La3Si2 [#127] | r2SCAN | plasma frequency: 2.04 eV | rms Fermi velocity: 2.41 ×10⁵ m/s | resistivity times mean free path: 31.0 ×10⁻¹⁶ Ω m² | lowest plasma frequency: 2.04 eV | highest plasma frequency: 2.06 eV | resistivity times mean free path along best axis: 31.0 ×10⁻¹⁶ Ω m²